- ZrSn₃SSe₇ (space group P1, No. 1), N substituting for Se (site 1 of 7), 1 of 14 replaced: LDA (remark: doubtful: it includes the strain energy of another functional's geometry) energy of substitution 0.98 eV
- NiBF₅ (space group C2/c, No. 15), S substituting for F (site 1 of 3), 1 of 20 replaced: r²SCAN+rVV10 (remark: not the ground state) energy of substitution 4.44 eV
- Sr2Pd4ZnSi3 (space group P-4m2), Sb substituting for Si (4-fold site), 1 in 12: PET-OMat-S (machine-learned potential) energy of substitution -0.30 eV
- PtPd₃Te₈ (space group P3̄m1, No. 164), In substituting for Pd (site 2 of 2), 1 of 9 replaced: HSE energy of substitution 0.66 eV